Simulation summary

a-S-Te-Sb (20.4 at.% Te and 15 at.% Sb, balance S) / r²SCAN+D3 (remark: a learned potential made the glass; the network and its density may be an artifact of the potential) / calculated gap without tail states 1.443 eV
a-S-Sb-As-Si (10 at.% Sb, 9 at.% As and 5 at.% Si, balance S) / HSE (remark: a learned potential made the glass; the network and its density may be an artifact of the potential) / calculated gap without tail states 2.833 eV
a-Se-Sb-Ge-Si (16 at.% Sb, 8 at.% Ge and 5 at.% Si, balance Se) / HSE (remark: a learned potential made the glass) / calculated gap without tail states 2.300 eV
a-S-Sb (18 at.% Sb, balance S) / r²SCAN+D3 (remark: a learned potential made the glass; the network and its density may be an artifact of the potential) / calculated gap without tail states 2.083 eV